InSe (Pnnm), (001) surface plane, 4.1 Å film by DFT-PBEsol → valence band maximum below the vacuum level 5.38 eV
PtS2 (P-3m1), sheet, 2 layers by PW91 → calculated Eg (direct) 1.184 eV